First-principles data

the gas-phase dissociative ionization e⁻ + CoCl2(NHMe2) → CoCl2 + HNMe2⁺ + 2 e⁻; B2GP-PLYP-D3(BJ)//ωB97X-D3(BJ) (remark: not checked against measurements); thermochemical onset at 0 K 9.53 eV